{"formula": "Sr₂AgAuP₂", "sg": "P-6m2", "xc": "r²SCAN", "gold electric field gradient (Vzz) [×10²¹ V/m²]": 52.8, "η of the EFG at Au": 0.00, "Au quadrupolar coupling constant CQ (absolute value) [MHz]": 699, "highest-frequency Au NQR line [MHz]": 349}
{"formula": "SrInSi", "sg": "P63/mmc", "xc": "r²SCAN", "fraction of daylight transmitted by a 10-nm-thick film [%]": 35}
{"formula": "Zr₂MnZn", "sg": "P4/mmm", "xc": "r²SCAN", "average spin moment per Mn atom including induced moments [μB]": 1.84}
{"formula": "Fe2Ni3Rh", "sg": "Cmmm", "xc": "r²SCAN + spin-orbit coupling", "magnetic anisotropy constant K [MJ/m³]": 0.059, "magnetocrystalline anisotropy energy [meV per magnetic atom]": 0.0051}
{"formula": "GaS(0001) deposited on Cd₂GeAs₄(100)", "xc": "r²SCAN+rVV10 with HSE06 band edges", "VBO (GaS − Cd₂GeAs₄) [eV]": -1.21, "CBO (GaS − Cd₂GeAs₄) [eV]": 0.33}
{"formula": "zircon-type LuVO₄", "case": "chlorine dopant on an oxygen site, at the allowed chemical potentials that minimize its formation energy", "xc": "r²SCAN with HSE06 band edges", "remark": "further charges may be stable", "formation energy at the VBM for charge state +1 [eV]": -1.18}
{"formula": "CaTiIr₂Ge", "sg": "I-4m2", "case": "193Ir Mössbauer spectroscopy", "xc": "r²SCAN", "quadrupolar splitting for Ir [mm/s]": -4.79, "iridium electric field gradient (Vzz) [×10²¹ V/m²]": -29.6, "η of the EFG at Ir": 0.55}
{"formula": "CaIrIn₆", "sg": "P4/mmm", "xc": "r²SCAN", "Ir quadrupolar coupling constant CQ (absolute value) [MHz]": 30.4, "highest-frequency Ir NQR line [MHz]": 15.2}
{"formula": "SrLaIrO6", "sg": "P-31c", "xc": "r²SCAN", "iridium electric field gradient (Vzz) [×10²¹ V/m²]": 8.61, "η of the EFG at Ir": 0.00, "Ir quadrupolar coupling constant CQ (absolute value) [MHz]": 170, "highest-frequency Ir NQR line [MHz]": 85.0}
{"formula": "Zr₆VSb₂", "sg": "P-62m", "xc": "r²SCAN + spin-orbit coupling", "magnetic anisotropy constant K [MJ/m³]": 0.0054, "magnetocrystalline anisotropy energy [meV per magnetic atom]": 0.0067}
{"formula": "FeAuTe₄", "sg": "C2/m", "xc": "r²SCAN+rVV10", "gold electric field gradient (Vzz) [×10²¹ V/m²]": -15.5, "η of the EFG at Au": 0.10, "Au quadrupolar coupling constant CQ (absolute value) [MHz]": 205, "highest-frequency Au NQR line [MHz]": 103}
{"formula": "La₃Cr₂C₆", "sg": "P6₃/m", "xc": "r²SCAN", "remark": "With all its spins parallel, the crystal lies 107 meV per spin above this order in r2SCAN, which is far more than in the model. So its spins don't follow the model, and none of these values can be relied on", "Curie–Weiss temperature [K]": -380}
{"formula": "HfTiCuAu", "sg": "P4mm", "case": "197Au Mössbauer spectroscopy", "xc": "r²SCAN", "quadrupolar splitting for Au [mm/s]": -1.75, "gold electric field gradient (Vzz) [×10²¹ V/m²]": -16.5, "η of the EFG at Au": 0.00}
{"formula": "ScNiRhAu", "sg": "Pmmm", "xc": "r²SCAN + spin-orbit coupling", "magnetic anisotropy constant K [MJ/m³]": 0.093, "magnetocrystalline anisotropy energy [meV per magnetic atom]": 0.035}
{"formula": "ZnV₂O₄", "sg": "I4₁/a", "case": "V 2p level, reference: vanadium, in space group 229", "xc": "r²SCAN", "EB measured from E_VBM [eV]": 512.25, "final-state contribution to the CLS [eV]": -0.27}
{"formula": "Fe₂Ni₉Ir", "sg": "P4/mmm", "xc": "r²SCAN + spin-orbit coupling", "m_orb(Fe) for M ∥ c [μB]": 0.050, "m_orb(Ir) for M ∥ c [μB]": 0.190, "orbital moment μL of Fe with magnetisation parallel to [110] [μB]": 0.055, "orbital moment μL of Ir with magnetisation parallel to [110] [μB]": 0.229}
{"formula": "BiRuO4", "sg": "Pc", "xc": "r²SCAN", "Bi rms displacement from equilibrium along a, ⟨u_a²⟩^(1/2), at 298 K [Å]": 0.100, "RMS atomic displacement (Bi, b axis, 298 K) [Å]": 0.088, "rms vibrational amplitude of bismuth in the c direction at 298 K [Å]": 0.084, "Ru rms displacement from equilibrium along a, ⟨u_a²⟩^(1/2), at 298 K [Å]": 0.066, "RMS atomic displacement (Ru, b axis, 298 K) [Å]": 0.065, "rms vibrational amplitude of ruthenium in the c direction at 298 K [Å]": 0.057}
{"formula": "Ba₂NH", "sg": "R-3m", "case": "sulfur dopant on a nitrogen site", "xc": "r²SCAN with HSE06 band edges", "remark": "further charges may be stable", "ε(0/+1) − Ev [eV]": 1.98, "Ec − ε(0/+1) [eV]": 0.00}
{"formula": "C₂₂H₁₀Cl₄N₂", "sg": "P-1", "xc": "r²SCAN+rVV10 shifted to the HSE06 gap", "direct-transition absorption coefficient α(589 nm) [per μm]": 6.8}
{"formula": "ZrMnIr₂", "sg": "P4/mmm", "xc": "r²SCAN", "iridium electric field gradient (Vzz) [×10²¹ V/m²]": 13.8, "η of the EFG at Ir": 0.85, "Ir quadrupolar coupling constant CQ (absolute value) [MHz]": 272, "highest-frequency Ir NQR line [MHz]": 151}
{"formula": "Ca₄SiN₄", "sg": "P2₁/c", "case": "nitrogen interstitial", "xc": "r²SCAN with HSE06 band edges", "remark": "further charges may be stable", "ε(+2/+3) − Ev [eV]": 0.02, "Ec − ε(+2/+3) [eV]": 2.44, "ε(+1/+2) − Ev [eV]": 0.40}
{"formula": "SrHf₄(PO₄)₆", "sg": "R-3", "case": "for T = 300 K", "xc": "r²SCAN", "κph ∥ a [W m⁻¹ K⁻¹]": 1.3, "lattice thermal conductivity κl in the b direction [W m⁻¹ K⁻¹]": 1.3, "c-axis lattice thermal conductivity [W m⁻¹ K⁻¹]": 1.2}
{"formula": "Pd9AuAl2", "sg": "P4/mmm", "xc": "r²SCAN", "gold electric field gradient (Vzz) [×10²¹ V/m²]": 3.61, "η of the EFG at Au": 0.00, "Au quadrupolar coupling constant CQ (absolute value) [MHz]": 47.7, "highest-frequency Au NQR line [MHz]": 23.9}
{"formula": "Ba₂CaCr₂O₆", "sg": "I4/mmm", "xc": "r²SCAN + spin-orbit coupling", "magnetic anisotropy constant K [MJ/m³]": -0.062, "magnetocrystalline anisotropy energy [meV per magnetic atom]": -0.030}
{"formula": "Sr₂RhIr₂", "sg": "Immm", "case": "193Ir Mössbauer spectroscopy", "xc": "r²SCAN", "quadrupolar splitting for Ir [mm/s]": -2.34, "iridium electric field gradient (Vzz) [×10²¹ V/m²]": -15.2, "η of the EFG at Ir": 0.13}
{"formula": "Mn3Co4Ga", "sg": "I4/mmm", "xc": "r²SCAN + spin-orbit coupling", "m_orb(Co) for M ∥ c [μB]": 0.020, "local orbital moment on Co for spin quantisation along the a axis [μB]": 0.018}
{"formula": "LaAgOTe", "sg": "P4/nmm", "case": "nitrogen dopant on an oxygen site, at the allowed chemical potentials that minimize its formation energy", "xc": "r²SCAN with HSE06 band edges", "formation energy (EF = Eg/2) [eV]": 0.90}
{"formula": "YAsOSe2", "sg": "P4/nmm", "xc": "r²SCAN+rVV10 shifted to the HSE06 gap", "direct absorption onset at α = 10 μm⁻¹ [eV]": 0.64, "direct-transition absorption coefficient α(589 nm) [per μm]": 59}
{"formula": "RhIrTe₄", "sg": "P2/m", "xc": "r²SCAN+rVV10", "iridium electric field gradient (Vzz) [×10²¹ V/m²]": 5.38, "η of the EFG at Ir": 0.15, "Ir quadrupolar coupling constant CQ (absolute value) [MHz]": 106, "highest-frequency Ir NQR line [MHz]": 53.3}
{"formula": "Ca3Al2N4", "sg": "C2/c", "case": "Al vacancy, in the growth that favours it most", "xc": "r²SCAN with HSE06 band edges", "formation energy at the VBM for charge state +1 [eV]": 3.33}
{"formula": "Cu₃PSe₂S₂", "sg": "Pmn2₁", "case": "nickel dopant on a copper site, 4b (0.25, 0.34, 0.46)", "xc": "HSE06", "ε(0/+1) − Ev [eV]": 0.11, "Ec − ε(0/+1) [eV]": 1.46}
{"formula": "Ni2RuIr2", "sg": "Immm", "case": "193Ir Mössbauer spectrum", "xc": "r²SCAN", "quadrupolar splitting for Ir [mm/s]": -1.09, "iridium electric field gradient (Vzz) [×10²¹ V/m²]": -6.27, "η of the EFG at Ir": 0.91}